PBEsol predicts that the (001) surface of rock-salt MgS [Fm-3m] (10.4 Å film) has an electron affinity of 2.69 eV.

SevenNet-l3i5 (machine-learned potential) gives a neutral Cu vacancy in MgCu2 [Fd-3m] (24-atom cell, Cu-rich) a defect formation energy of 0.95 eV.